{"formula": "In-Zn-O in the amorphous phase (In:Zn at. ratio 1:5)", "case": "Zn atom (neighbours O at 1.89, 1.96 and 2.00 Å; H at 1.71 Å; nearest metal Zn at 2.77 Å; 1.71 Å from the defect) at an O vacancy holding one H (charge +1; as H on metal; the missing O was bonded to 1 In and 3 Zn; nearest metals Zn at 1.9 Å, Zn at 2.0 Å, In at 2.4 Å, Zn at 2.8 Å and Zn at 3.1 Å)", "xc": "LAK ΔSCF on r2SCAN geometries", "remark": "not checked against measurements; a learned potential made the glass; without the cell's charged background, about 0.2 eV higher per unit of positive charge", "core-electron binding energy shift ΔCEBE of Zn 2p from the Zn mean in the defect-free film [eV]": 0.28}
{"formula": "InGaZnO4 in the amorphous phase", "case": "Zn atom (neighbours O at 1.87, 1.99, 2.06, 2.08 and 2.26 Å; nearest metal Ga at 2.90 Å), no defects, quench #5", "xc": "LAK ΔSCF on r2SCAN geometries", "remark": "not checked against measurements; a learned potential made the glass", "core-electron binding energy shift ΔCEBE of Zn 2p from the Zn mean in the defect-free film [eV]": -0.37}